Simulation summary

formula, symmetry, theory, density [g/cm³], energy above competing phases [meV/atom], cohesive energy [eV/atom], states at Fermi level [per eV per atom]
BaNiH4, Cmcm, r2SCAN meta-GGA, 4.83, 33, 3.06, 0.03